Computed values

r2SCAN+rVV10 gives a surface Cu atom (bonded to 2 O, and to C and Mo of the adsorbate; 0.8 Å below the adsorbate-free surface's top heavy atom) beside intact adsorbed Mo(CO)6 on bare, unpassivated (111) Cu2O (adsorbate coverage of 0.81 per nm²) (remark: another termination may be more stable; the surface is metastable, as it has a lower form; partly dissociated, with a bond stretched by over 18%; includes a rearrangement of the slab; a bond of the surface opens) a length of the shortest copper–oxygen bond of 1.91 Å, a maximum Cu–O bond length of 2.11 Å, a Cu–C bond length to the adsorbate of 2.34 Å and a Cu–Mo bond length to the adsorbate of 2.91 Å.